Task: estimate the PET-OMAD-S (machine-learned potential) result for cesium tetrabromoaluminate (space group Pnma).
Answer: enthalpy of formation -1.55 eV/atom

Task: estimate the MACE-MPA-0 (machine-learned potential) result for Ca2NI (space group R-3m).
Answer: enthalpy of formation -1.27 eV/atom

Q: What does GGA-PBEsol give for PdAuSn8 (space group C222)?
A: The enthalpy of formation is -0.22 eV/atom.

Q: What does revPBE give for 2H-NbLiS2 (remark: doubtful: it includes the strain energy of another functional's geometry)?
A: The enthalpy of formation is -1.24 eV/atom.

Task: estimate the r²SCAN result for Ca3MgTe8 (space group R-3).
Answer: enthalpy of formation -1.08 eV/atom

Task: estimate the PBE+D3(BJ) result for Hf3SSe2Te3 (space group Cm).
Answer: enthalpy of formation -1.13 eV/atom

Q: What does GGA-PBEsol give for AuAgLi3F5 (space group Imm2)?
A: The enthalpy of formation is -1.97 eV/atom.

Q: What does SevenNet-0 (machine-learned potential) give for a freestanding sheet of TiZrSe4?
A: The enthalpy of formation is -1.22 eV/atom.

Task: estimate the GGA-PBEsol result for GaAlZnSe4 (space group I-4).
Answer: enthalpy of formation -0.71 eV/atom

Task: estimate the MACE-MPA-0+D3(BJ) (machine-learned potential) result for In4Sb3P (space group P-43m).
Answer: enthalpy of formation -0.06 eV/atom

Q: What does PET-OMat-S (machine-learned potential) give for Ga3AlSbAs3 (space group R3m)?
A: The enthalpy of formation is -0.29 eV/atom.

Q: What does rVV10 give for Ru2Cl3Br3 (space group Amm2)?
A: The enthalpy of formation is -0.66 eV/atom.